Simulation summary

| Compound | Symmetry | Method | Remark | Result |
|---|---|---|---|---|
| CaCoSn | P4/nmm | MACE-MPA-0 (machine-learned potential) | - | average volume per atom 22.4 A^3/atom |
| Zn2PtHf3 | P-3m1 | PET-OMat-S (machine-learned potential) | - | C44 22.66 GPa; isotropic Poisson ratio (VRH) 0.405; polycrystalline P-wave velocity 3.564 km/s; transverse acoustic velocity v_T in polycrystalline form 1.421 km/s; elastic Debye temperature θ_D 182.2 K |
| ordered SrMgAg2Al1.5In0.5 | Cm | PET-MAD-S 1.6 (machine-learned potential) | - | bulk elastic modulus 52 GPa |
| V6Ge2P | P-62m | optB86b-vdW | doubtful: it includes the strain energy of another functional's geometry | ΔH_f -0.49 eV atom⁻¹ |